First-principles data

[DFT-HSE06] TiNb2Ga in P42/mmc: theoretical band-gap energy = 0.00 eV
[GFN1-xTB (tight binding)] β-Sn, (110) in-plane biaxial strain of -1%: total energy per atom referenced to zero strain = 3.065 meV atom⁻¹, average in-plane normal stress (+ tensile, − compressive) = -1.935 GPa
[DFT (LDA)] In4AsSb3 in P3m1, no. 156: density of states within about 0.2 eV of the Fermi energy = 0.042 states/eV per atom
[DFT-PBEsol] CsErS2 in R-3m, no. 166: highest spin magnetic moment among all atomic sites = 2.780 Bohr magnetons
[DFT-PBEsol] NiCuGa2 in I-4m2: mean atomic volume = 12.5 Å3/atom
[DFT-r2SCAN] NiCuSn in I4/mmm, no. 139, in the unit cell of AgCuSn: density of states within about 0.2 eV of the Fermi energy = 0.669 states/eV per atom
[PET-OMAD-S (machine-learned potential)] InAlSb2 in R3m, +1.5% biaxial strain in the (0001) plane, other dimensions held: total energy per atom referenced to zero strain = 5.059 meV atom⁻¹, average in-plane normal stress (+ tensile, − compressive) = 1.654 GPa
[DFT-PBEsol] Zn2TiSnO6 in R3: mean atomic volume = 10.7 Å3/atom
[DFT-PBEsol] inverse Heusler Mn2RuSn in F-43m, no. 216, -1.5% (111) biaxial strain, out-of-plane dimension fixed (remark: doubtful): density of states within about 0.2 eV of the Fermi energy = 0.493 states/eV per atom, mean magnitude of the group velocity on the Fermi surface = 2.023 10⁵ m/s, electron spin polarization in an energy window around EF = 91.65 %, highest spin magnetic moment among all atomic sites = 3.050 Bohr magnetons, total energy per atom referenced to zero strain = 9.040 meV atom⁻¹, average in-plane normal stress (+ tensile, − compressive) = -7.277 GPa
[rVV10] Zr2AgAuZn2 in P-6m2, no. 187, at 5 GPa: density of states within about 0.2 eV of the Fermi energy = 0.536 states/eV per atom
[DFT-PBEsol] Sc2Au3In2 in R-3m, no. 166: enthalpy of formation = -0.56 eV atom⁻¹
[PBEsol+SOC] Mn5Pd in P4/mmm, no. 123 (remark: doubtful): density of states within about 0.2 eV of the Fermi energy = 1.326 states/eV per atom, highest spin magnetic moment among all atomic sites = 2.032 Bohr magnetons, maximum on-site orbital magnetic moment (absolute value) = 0.017 Bohr magnetons
[DFT-HSE06] SrCaZnAs2 in Cmc21, +0.8% biaxial strain in the (100) plane: longest As bond length in the first coordination shell = 3.212 angstrom, strain perpendicular to the (100) plane = -0.414 %
[HSE06+D3(BJ)] Hg3Sb2Br2 in P-1, no. 2: enthalpy of formation = -0.30 eV atom⁻¹
[SevenNet-0+D3(BJ) (machine-learned potential)] GaBNAs in P-6m2, no. 187, at 2 GPa (remark: doubtful: it relaxed to a cell whose proportions differ from the given one's by over 8%): mean atomic volume = 14.3 Å3/atom
[PET-OMAD-S (machine-learned potential)] Tl2SnSTe2 in P3m1, no. 156: bulk elastic modulus = 43 GPa
[DFT-r2SCAN] HfSnO4 in P2/c, no. 13: wavenumber of the lowest-lying optical phonon at the Brillouin zone centre (negative if imaginary) = 110.0 cm⁻¹, κl,avg (300 K) = 16.46 W/m-K, κl,avg (300 K, no isotope scattering) = 16.62 W/m-K
[SevenNet-0 (machine-learned potential)] RuNi2AgAl4 in P4/mmm: enthalpy of formation = -0.54 eV atom⁻¹
[MACE-MPA-0 (machine-learned potential)] CaTlO6Cl in P312, no. 149: second-order elastic constant C11 = 95.50 GPa, second-order elastic constant C12 = 151.8 GPa, second-order elastic constant C13 = 24.87 GPa, second-order elastic constant C33 = 64.68 GPa, second-order elastic constant C44 = 20.44 GPa
[DFT-HSE06] La2PtPdP2 in P-6m2, no. 187, (0001) in-plane biaxial strain of +2%: wavenumber of the lowest-lying optical phonon at the Brillouin zone centre (negative if imaginary) = 71.99 cm⁻¹
[DFT-HSE06] Cd2MnI5Cl in Cm, no. 8, uniaxial [100] strain of +3%, laterally clamped: theoretical band-gap energy = 3.06 eV
[AM05] PtZn2 in P-3m1, no. 164: wavenumber of the lowest-lying optical phonon at the Brillouin zone centre (negative if imaginary) = 81.64 cm⁻¹
[TASK] K2PbZnF6 in Fm-3m: electron effective mass = 0.75 m0
[mBEEF] Rb4Li4TeSe3 in I4mm, no. 107: ΔH_mix relative to RbLiTe (P4/nmm) and RbLiSe (P4/nmm) = 10.47 meV atom⁻¹
[DFT-PBEsol] LaZrCo2Sn2 in P-3m1, no. 164 (remark: without LO-TO splitting): ω_max(Γ) = 217 cm⁻¹
[DFT-PBEsol] PdMgSn in F-43m (remark: without LO-TO splitting): ω_max(Γ) = 229 cm⁻¹
[DFT-PBEsol] SrAuIn2Ge in I4mm, no. 107, uniaxial [110] strain of +1%, laterally clamped (remark: without LO-TO splitting): ω_max(Γ) = 202 cm⁻¹
[DD-r2SCANH] α-HgS, (10-10) in-plane biaxial strain of -1.5%: theoretical min. direct gap = 2.311 eV; vs measured: unstrained HgS (α (cinnabar, hexagonal), P3121): band gap = 2.0 eV
[DFT-r2SCAN] YIr in P63/mmc, no. 194, in the unit cell of LaIr: mean magnitude of the group velocity on the Fermi surface = 3.005 10⁵ m/s
[MACE-MPA-0 (machine-learned potential)] V4FeCo5Al2 in I4/mmm, no. 139 (remark: doubtful: it relaxed to a cell whose proportions differ from the given one's by over 8%): mean atomic volume = 11.7 Å3/atom
[SevenNet-0 (machine-learned potential)] Cu3SbTe3S in R3m, no. 160: bulk elastic modulus = 43 GPa
[GFN1-xTB (tight binding)] InN, [11-20] axis strained uniaxially by -0.8%: total energy per atom referenced to zero strain = 0.287 meV atom⁻¹, uniaxial stress σ (positive in tension) = -0.659 GPa